First-principles data

RPBE ΔSCF on r2SCAN+rVV10 geometries run on pristine Ru(0001), Si atom (in ClSi; bonded to Cl, and to 3 Ru of the surface) of reacted SiH3Cl (split into ClSi (on Ru) and 3 × H (on Ru)), 0.99 nm⁻² coverage (remark: its lab check passed, but had no case like this; other products may be lower) finished: core-level Si 2p3/2 binding energy (from the Fermi level, calibrated to one measured line) = 99.79 eV
LAK on r2SCAN geometries run on amorphous oxide of In and Zn in the atomic ratio 1:1, In atom (neighbours O at 2.09, 2.09, 2.11, 2.23, 2.29 and 2.59 Å; nearest metal Zn at 2.89 Å; 4.53 Å from the defect) at interstitial H (charge 0; as H on metal; nearest metals Zn at 1.8 Å, Zn at 1.8 Å, Zn at 2.9 Å, Zn at 3.1 Å and In at 3.6 Å) (remark: a learned potential made the glass; this form is never the stable one in HSE06) finished: net s spin on the atom (in its PAW sphere) = -0.001 electrons, net p spin on the atom (in its PAW sphere) = 0.000 electrons, net d spin on the atom (in its PAW sphere) = 0.001 electrons